DFT results

With AM05, we obtain for CoNiGeSi [Pmc2_1] a density of states within about 0.2 eV of the Fermi energy of 0.371 states/eV per atom.
With GGA-PBEsol, we obtain for a (010)-oriented ordered Pt2Ge0.5Si0.5 surface [C2/m] (8.0 Å film) a density of states within about 0.2 eV of the Fermi energy of 0.517 states/eV per atom.
With GGA-PBE, we obtain for a thin film exposing the (001) face of LiAg (about 9 Å thick, with Cd for the outermost Ag) (remark: doubtful) a density of states within about 0.2 eV of the Fermi energy of 0.504 states/eV per atom.
Calculations on a (001)-oriented C11b Hf2Cu surface (16.8 Å film) with GGA-PBE yield a density of states within about 0.2 eV of the Fermi energy of 1.413 states/eV per atom.